Computed values

Compound	Space group	System	Functional	Remark	Result
gaseous Ru(OMe)3	-	name: trimethoxoruthenium	binary-encounter-Bethe (BEB) theory on Hartree-Fock orbitals with an ωB97M-V threshold	not checked against measurements	total electron-impact ionization cross section Q_ion(10 eV) 0.118 Å²
quartz-type GeO2	-	N-N pair (N(O)–N(O)), charge 0, atom: Ge with 3 O at 1.75 to 1.77 Å and 1 N at 1.85 Å, 1.9 Å from the defect	HSE06 ΔSCF on r2SCAN geometries	such values missed their lab check	change in germanium 2p binding energy from its perfect-crystal value 0.00 eV
Ta	P4_2/mnm	substitutional Mn impurity (Mn(Ta)), most stable of the symmetry-inequivalent sites	PBEsol on r2SCAN geometries	not checked against measurements	Mn defect formation energy (reference: elemental bulk Mn) -0.07 eV
1,5-cyclooctadiene (cod) adlayer on Rh(100)	-	1.82 nm² cell, cod: 1,5-cyclooctadiene	optB88-vdW//rev-vdW-DF2	not checked against measurements; a forced packing, past saturation	average chemisorption or physisorption energy per adsorbate at 4.4 per nm², negative if bound -0.39 eV; average chemisorption or physisorption energy per adsorbate at 5.0 per nm², negative if bound 0.80 eV
SiBrI3 on Si-terminated ZrSi2(021) (cell axes c < a < b)	-	-	rev-vdW-DF2	an adsorbed state has a lower form, perhaps behind a barrier; some starts fell apart, so it may be short-lived	d_min(I–Zr), adsorbate I to surface Zr 3.14 Å; Br–Si bond length in the adsorbate 2.25 Å; longest silicon-iodine bond length in the adsorbate 2.70 Å
reaction Co(iPr-amd)2* → Co(iPr-amd)* + iPr-amd* on Si-terminated CoSi2(111) precovered with 4.0 I per nm²	-	1.49 nm² cell, iPr-amd: N,N'-diisopropylacetamidinate	RPBE//rev-vdW-DF2	a lower path may have been missed; may be bound too weakly, as this method favours another spin; the reactant is unbound in this method, so this means little	Ea from the adsorbed reactant 3.01 eV
Al(C2H5)3/Al-terminated RuAl(100) with an Cl precoverage of 5.6 nm⁻²	-	slab cell with a surface area of 1.07 nm²	RPBE//rev-vdW-DF2	the same calculation in rev-vdW-DF2 missed its lab check on clean surfaces; the search may have missed a lower arrangement of the layer	surface binding energy of the adsorbate, Eb (negative if bound) -0.12 eV
β-Si3N4(0001) with 6.0 OH and 6.0 NH per nm²	-	band of the bend of NH bonded to two Si (mixed with the torsion of OH bonded to Si; the lower in wavenumber of 2 such; one mode per cell) at the reacting site before the step O-H* + Hf(NMe2)4 → O-Hf(NMe2)3* + HNMe2, 1.5 nm² cell	rev-vdW-DF2	not checked against measurements	infrared intensity per cell for polarization perpendicular to the surface 6.1 km/mol
MoBr4* → MoBr3* + Br* on the Si-terminated Mo3Si(110) surface with 7.4 CH3/nm² preadsorbed	-	slab cell with a surface area of 1.35 nm²	harmonic transition-state theory on rev-vdW-DF2	this method missed its lab check on clean surfaces' barriers; the layer has a lower arrangement that the search missed; the barrier may be far too high, as the top wasn't joined to the reactant; any barrier to entering the layer is left out; no saddle, as the path falls straight to the products; may be too fast, as any rise to the separated fragments isn't counted	common logarithm of the reaction probability per surface collision from the gas phase at 300 °C, layer blocking not included -9.7
wurtzite AlN	P6_3mc	Be-Ge pair (Be(Al)–Ge(Al)), charge -1, spin 1/2, about Cs symmetry, nucleus: Al with 4 N at 1.86 to 1.90 Å, 3.16 Å from the atom with the most spin, mean of 2 alike	HSE06 hybrid DFT	this charge is never the stable one	²⁷Al CQ 1.83 MHz; EFG asymmetry parameter η 0.52; local spin population from Voronoi analysis 0.011 electrons; atomic s spin population ρs (PAW sphere) 0.001 electrons; local p-channel spin population (PAW-sphere projection) 0.002 electrons; d-orbital spin population in the atom's PAW sphere 0.002 electrons
HfSiO4	I4_1/amd	Y-vacancy pair (Y(Hf)–Vac(O)), charge 0, spin 1/2, about Cs symmetry, nucleus: Y with 7 O at 2.17 to 2.36 Å, part of the defect, 3.66 Å from the atom with the most spin	HSE06 hybrid DFT	this charge is never the stable one; the isotropic part lacks core polarization	isotropic HFCC of ⁸⁹Y -10.8 MHz; A_dip(⁸⁹Y) (A∥ = A_iso + 2A_dip) -2.43 MHz
5-layer stack of H-MoTe2 in AbA BcB CaC BcB CaC stacking	-	bottom-up stacking notation, uppercase anions	rev-vdW-DF2 with spin-orbit coupling	not checked against measurements	change in average atomic-site electrostatic potential from layer 1 to layer 2 (numbered from the bottom up) -49.6 mV; change in average atomic-site electrostatic potential from layer 2 to layer 3 (numbered from the bottom up) -55.3 mV; change in average atomic-site electrostatic potential from layer 3 to layer 4 (numbered from the bottom up) 51.7 mV; change in average atomic-site electrostatic potential from layer 4 to layer 5 (numbered from the bottom up) -62.2 mV
GaSb	F-43m	under uniaxial compression along [111], all other stress components relaxed	RPBE	-	compressive true stress σ_true at 0.8% compressive strain 0.67 GPa; compressive true stress σ_true at 2% compressive strain 1.67 GPa; compressive true stress σ_true at 4% compressive strain 3.35 GPa; compressive true stress σ_true at 6% compressive strain 5.02 GPa; compressive true stress σ_true at 8% compressive strain 6.64 GPa; compressive true stress σ_true at 10% compressive strain 7.87 GPa
a-InZnO (In:Zn = 1:1)	-	Zn atom (bonded to 4 O; 3.60 Å from the defect) at interstitial H (charge +1; as a hydroxyl; nearest metals Zn at 2.3 Å, Zn at 2.3 Å, Zn at 2.6 Å, Zn at 2.9 Å and In at 3.0 Å)	r2SCAN meta-GGA	not checked against measurements; a learned potential made the glass; without the cell's charged background, about 0.2 eV higher per unit of positive charge; with the core hole its sign may differ	Zn 1s binding energy shift without final-state effects, relative to the Zn average in the defect-free film 0.09 eV; initial-state chemical shift of the Zn 1s XPS binding energy from the same atom's defect-free value -0.01 eV
Ta2N	P-31m	Ir on Ta's site	r2SCAN meta-GGA	-	Bader charge on Ir -1.03 e; atomic magnetic moment of iridium 0 Bohr magnetons; relaxation volume 1.3 Å3; shortest iridium-nitrogen distance 2.20 Å; shortest iridium-tantalum distance 2.58 Å
amorphous In-Ga-Zn-O (In:Ga:Zn = 2:1:3)	-	Ga atom (bonded to 4 O; 2.90 Å from the defect) at an O vacancy holding two H (charge 0; as two H on metals; the missing O was bonded to 2 In and 2 Zn; nearest metals In at 2.2 Å, In at 2.2 Å, Zn at 2.4 Å, Zn at 3.1 Å and Zn at 3.1 Å)	HSE06 on r2SCAN geometries	such values missed their lab check; a learned potential made the glass	quadrupole interaction constant C_Q of the ⁷¹Ga nucleus 19.9 MHz